interfacial Si dangling bond (C₃ back-bonds) at nitrided SiO2 on polar 4H-SiC, 0.7 Å into the 4H-SiC from interface 1, the Si face, (0001), of 4H-SiC against nitrided SiO2, total charge 0, reaction: Si• + HCl → Si-Cl + H by LC-ωPBE (remark: one path at one site in one model; not checked against measurements) -> forward reaction barrier 0.29 eV, ETS − EFS 0.93 eV, EFS − EIS -0.64 eV
near-interface trivalent silicon (two Si back bonds, one O back bond), HfSiO4 on Si(001), 0.6 Å into the Si from interface 2, the lower (001) face of Si against HfSiO4, total charge 0, reaction: Si-F + H2O → Si-OH + HF by HSE06 hybrid DFT (remark: one path at one site in one model; not checked against measurements) -> forward reaction barrier 1.94 eV, ETS − EFS 1.05 eV, EFS − EIS 0.89 eV
dangling bond of O3≡Ge• type near the Ge(110)/GeO2 interface, 2.0 Å into the amorphous GeO2 from interface 2, total charge 0, reaction: Ge• + H2 → Ge-H + H by r2SCAN meta-GGA (remark: one path at one site in one model; an end point may not be fully relaxed; not checked against measurements) -> forward reaction barrier 1.23 eV
an O vacancy near the interface of SiO2 on Si(110), 5.0 Å into the amorphous SiO2 from interface 1, total charge 0, reaction: Si-Si + H2 → Si-H + H-Si by HISS (remark: one path at one site in one model; not checked against measurements) -> forward reaction barrier 2.17 eV, ETS − EFS 2.91 eV, EFS − EIS -0.73 eV
As DB with one Al, one Ga and one In back bond near the Al2O3/As-terminated In0.5Ga0.5As(001) interface, 1.0 Å into the In0.5Ga0.5As from interface 2, the lower As-terminated (001) face of In0.5Ga0.5As against Al2O3, total charge 0, reaction: As-H → bare As + H on a nearby anion by r2SCAN meta-GGA (remark: one path at one site in one model; may include a change elsewhere in the stack; more than one step, with one saddle converged; not checked against measurements) -> forward reaction barrier 0.96 eV, ETS − EFS 0.55 eV
unsaturated bond on a Si atom bonded to three O atoms, close to the interface of SiO2 on Si0.5Ge0.5(001) strained to match Si, 3.6 Å into the amorphous SiO2 from interface 2, total charge 0, reaction: Si-H + NH3 → Si-NH2 + H2 by RPBE (remark: one path at one site in one model; the reactants have a lower arrangement; not checked against measurements) -> forward reaction barrier 1.18 eV
SiO2 on Si0.75Ge0.25(001) strained to Si, Si dangling bond (backed by two Si and one Ge, a centre of the Pb family) near the interface, 0.9 Å into the Si0.75Ge0.25 from interface 1, total charge 0, reaction: Si• + H2S → Si-SH + H by RPBE (remark: one path at one site in one model; the released atom ends up bonded, not free; not checked against measurements) -> forward reaction barrier 0.31 eV, ETS − EFS 0.72 eV, EFS − EIS -0.41 eV
V_N near the interfaces of Si3N4 on polar-terminated Al0.25Ga0.75N, 5.3 Å into the amorphous Si3N4 from interface 2, the N face, (000-1), of Al0.25Ga0.75N against Si3N4, total charge +2, reaction: H in the N vacancy → the vacancy + H on a nearby anion by HISS (remark: one path at one site in one model; a route with other bond changes is lower; not checked against measurements) -> forward reaction barrier 1.85 eV